We ran HSE06 on orthorhombic La2USe5 (No. 62) and found that its calculated VBM–CBM gap is 1.52 eV.